Co3Ti2Ge [P63/mmc], (10-10)-oriented surface, 12.5 Å film / DFT (r2SCAN) / E_surf 2.77 J/m2
InSrP [P4/nmm], (100)-oriented surface, 4.3 Å film / TM (remark: doubtful: it includes the strain energy of another functional's geometry) / E_surf 0.79 J/m2
Cu5Al2 [R-3m], (0001) surface, 14.3 Å film / EAM (force field) / E_surf 1.39 J/m2
AuFeSb4 [P21/c], (010)-oriented surface, 9.6 Å film / DFT (r2SCAN) (remark: doubtful: it includes the strain energy of another functional's geometry) / E_surf 0.67 J/m2
CsCrTe2 [R-3m], (11-20) surface, 6.2 Å film / SevenNet-0 (machine-learned potential) / E_surf 0.22 J/m2
Fe3Pd5 [P4/mmm], (110) surface, 7.6 Å film / EAM (force field) / E_surf 1.70 J/m2
Bi2La4AsN2 [C2/m], (010)-oriented surface, 8.3 Å film / DFT (r2SCAN) / E_surf 0.77 J/m2
AlZnNi4Hf2 [P-3m1], (10-10)-oriented surface, 10.5 Å film / r²SCAN+rVV10 (remark: doubtful: it includes the strain energy of another functional's geometry) / E_surf 2.86 J/m2
NbPd2 [Immm], (010) surface, 7.8 Å film / PET-OMAD-S (machine-learned potential) / E_surf 2.43 J/m2
Fe2Hf3Si4 [C2/m], (010) surface, 5.8 Å film / hybrid DFT (HSE06) (remark: doubtful: it includes the strain energy of another functional's geometry) / E_surf 1.50 J/m2
Ni4PdCo2 [R3m], (11-20)-oriented surface, 3.8 Å film / EAM (force field) / E_surf 2.02 J/m2
Ba3Sr2Ca [Cmmm], (100) surface, 13.3 Å film / PET-OMAD-S (machine-learned potential) / E_surf 0.25 J/m2
SnV [P6/mmm], (10-11)-oriented surface, 7.6 Å film / HISS (remark: doubtful: it includes the strain energy of another functional's geometry) / E_surf 1.99 J/m2
HgP2 [Pna21], (100)-oriented surface, 9.8 Å film / SevenNet-l3i5 (machine-learned potential) / E_surf 0.17 J/m2
SnZr2 [P63/mmc], (11-20)-oriented surface, 10.0 Å film / DFT-PBEsol / E_surf 1.50 J/m2
Pt2ThB2C [I4/mmm], (100)-oriented surface, 3.8 Å film / r²SCAN+SOC (remark: doubtful: it includes the strain energy of another functional's geometry) / E_surf 1.93 J/m2
SrHN [I4mm], (100) surface, 9.4 Å film / hybrid DFT (HSE06) / E_surf 0.82 J/m2
Cu2Ag [I4/mmm], (110)-oriented surface, 7.7 Å film / SevenNet-l3i5 (machine-learned potential) / E_surf 1.12 J/m2
TiMo3 [Cmmm], (010) surface, 11.2 Å film / hybrid DFT (HSE06) (remark: doubtful: it includes the strain energy of another functional's geometry) / E_surf 2.88 J/m2
Al2PdPt8 [C2/m], (001)-oriented surface, 11.9 Å film / DFT (r2SCAN) / E_surf 1.94 J/m2
Zn5Ni4Ir [P4/mmm], (110)-oriented surface, 6.2 Å film / PET-OMat-S (machine-learned potential) / E_surf 1.51 J/m2
TaVGe [P4/nmm], (100) surface, 8.9 Å film / DFT (r2SCAN) / E_surf 2.57 J/m2
Al4InAs2Sb3 [Cm], (010)-oriented surface, 6.4 Å film / DFT (r2SCAN) / E_surf 0.66 J/m2
Zr3MnAl3Si2 [P-62m], (10-10) surface, 22.7 Å film / SevenNet-l3i5 (machine-learned potential) / E_surf 1.81 J/m2
TaTiAlO6 [P42nm], (100)-oriented surface, 6.9 Å film / DFT (r2SCAN) / E_surf 1.29 J/m2
Ta2SnSe4 [Imm2], (100) surface, 6.8 Å film / DFT-PBEsol / E_surf 1.01 J/m2
CdCs2GeTe4 [I-42m], (100)-oriented surface, 9.0 Å film / PET-MAD-S 1.6 (machine-learned potential) / E_surf 0.19 J/m2
Zr3O [P6322], (11-20)-oriented surface, 14.0 Å film / DFT-PBEsol / E_surf 2.31 J/m2
GaAlNAs [Pmn21], (100) surface, 5.2 Å film / HISS (remark: doubtful: it includes the strain energy of another functional's geometry) / E_surf 0.93 J/m2
ZnCaGe [P63/mmc], (11-20)-oriented surface, 8.5 Å film / SevenNet-0 (machine-learned potential) / E_surf 0.83 J/m2
CaMg2Cu4 [I4/mmm], (100) surface, 13.1 Å film / SG4 (remark: doubtful: it includes the strain energy of another functional's geometry) / E_surf 1.29 J/m2
Rh5Sn [Cmmm], (010) surface, 5.8 Å film / r²SCAN+SOC (remark: doubtful: it includes the strain energy of another functional's geometry) / E_surf 2.60 J/m2